First-principles data

Crystal & Case & Method & Remark & Result \\
\hline
Pca2_1 Hf$_{0.5}$Zr$_{0.5}$O$_2$ (110) slab in vacuum (8 cation layers) & c as the polar axis, Hf layers alternating with Zr layers, each surface carrying 2 adsorbed H$_2$O per 37 Å² & r2SCAN+rVV10 & not checked against measurements; sensitive to the arrangement of H & average cation Bader charge in cation layer 1 (counted from the surface with the higher vacuum level) 2.67 e; average cation Bader charge in cation layer 2 (counted from the surface with the higher vacuum level) 2.68 e; average cation Bader charge in cation layer 3 (counted from the surface with the higher vacuum level) 2.67 e; average cation Bader charge in cation layer 4 (counted from the surface with the higher vacuum level) 2.67 e; average cation Bader charge in cation layer 5 (counted from the surface with the higher vacuum level) 2.67 e; average cation Bader charge in cation layer 6 (counted from the surface with the higher vacuum level) 2.67 e \\
Pbcn ZrO$_2$ (101) slab in vacuum (3 cation layers) & indexed with a = 5.0 Å, b = 5.6 Å, c = 5.2 Å, no adsorbates & r2SCAN+rVV10 & not checked against measurements; the Pbcn crystal isn't quite a minimum; the film left that phase as it relaxed, and what it became depends on the search & average cation Bader charge in cation layer 1 (counted from the surface with the higher vacuum level) 2.58 e; average cation Bader charge in cation layer 2 (counted from the surface with the higher vacuum level) 2.64 e; average cation Bader charge in cation layer 3 (counted from the surface with the higher vacuum level) 2.62 e \\
a free-standing (-101) film of 8 cation layers cut from monoclinic (P21/c) HfO2 & with 1 × (O added as a peroxide) on each face per 35 Å² cell & r2SCAN+rVV10 & not checked against measurements & avg. cation Bader charge, cation layer no. 1 from surface, avg. of both faces 2.59 e; avg. cation Bader charge, cation layer no. 2 from surface, avg. of both faces 2.65 e; avg. cation Bader charge, cation layer no. 3 from surface, avg. of both faces 2.65 e; avg. cation Bader charge, cation layer no. 4 from surface, avg. of both faces 2.65 e \\